Within HSE06 ΔSCF, a Si atom (bonded to 3 O at 1.61 to 1.65 Å and 1 Si at 2.56 Å; 1.3 Å from the defect's centre; 1.5 Å into the amorphous SiO2 from the interface) at an O vacancy (charge 0; 0.2 Å into the amorphous SiO2 from the interface) in a stack of atomistic model 2 of SiO$_{2}$ on the (001) surface of silicon (remark: atoms' shifts narrowly missed their lab check; one small model of the interface; the frozen core made Si's shifts 12% too large in test molecules) is found to have a core-level Si 2p binding-energy shift (relative to the same atom without the defect) of -0.85 eV.